Calculated properties

Crystal	System	Functional	Remark	Interface hydroxylation energy per OH relative to the stoichiometric interface, from O2 and H2 at 0 K, uncorrected [eV per OH added]
ferroelectric Pca2_1 HfO2(001) film sandwiched between Ti-terminated TiN(111) electrodes under short-circuit conditions	8 cation planes thick, rock-salt TiN strained to fit the film, abrupt single-domain model, polarization counted from cubic fluorite, with 1/2 O added and 1/2 H added for each outermost cation at its top interface, polarized toward the top interface	LDA on r²SCAN+rVV10 geometries	not checked against measurements; includes any change in the interface's reconstruction	-6.91